First-principles data

compound	space group	theory	magnetic moment [μB/atom]
RbMg2PS	I4mm, tetragonal	r2SCAN	0.00
strontium lutetium magnesium oxide (SrLu2MgO5)	Cmcm, orthorhombic	r2SCAN	0.00
titanium osmium phosphide (TiOsP)	P-62m, hexagonal	PBEsol	0.00
CsFeO2	P212121	r2SCAN+rVV10	0.00
iron scandium oxide (FeScO3)	Pnma, orthorhombic	r2SCAN+rVV10	0.00
ScB3O6	C2	r2SCAN	0.00
iron titanium oxide (Fe3Ti5O12)	P1, triclinic	r2SCAN+U	0.50
barium magnesium bismuth iodide (BaMgBiI)	P-3m1, trigonal	r2SCAN+rVV10	0.00